Calculations on ordered Zr0.25Ti0.75O2 [P1] (-1% equibiaxial strain in (001)) with DFT-PBE yield a distance from O to its farthest first-shell neighbor of 2.194 Å and an ε_⊥ (normal to the (001) plane) of 1.131 %.